gas-phase reaction HfH(OMe)3 → Hf(OMe)3 + H by PBE0-D3(BJ) => Hf-H distance to the leaving ligand in the reactant 1.851 Å, total Wiberg-Mayer bond order to the leaving ligand 0.82, relaxed force constant of the bond that breaks 164 N/m, Bader charge on the leaving ligand in the reactant -0.58 e, electronic dissociation energy to unrelaxed fragments 343 kJ/mol